First-principles data

Crystal, Symmetry, System, Theory, Remark, "log₁₀ Keq for the pairing reaction X + Y ⇌ XY at 100 °C (dilute limit, concentrations normalized per host atom)", "log₁₀ Keq for the pairing reaction X + Y ⇌ XY at 400 °C (dilute limit, concentrations normalized per host atom)"
Ru, P63/mmc, "Al-P pair (Al on Ru's site and P on Ru's site), 96-site supercell", RPBE on rescaled r2SCAN geometries, "not checked against measurements; the interaction reaches far, so further shells and periodic images may matter; only an order of magnitude, with no vibrational entropy", 2.8, 2.1